Calculated properties

- ordered Cd₀.₂₅Zn₀.₇₅S₀.₇₅Te₀.₂₅ in Cm: Stillinger-Weber (force field) volume 23.1 Å³ per atom
- Al₂GaMg₂ in P2/m: r²SCAN volume 18.4 Å³ per atom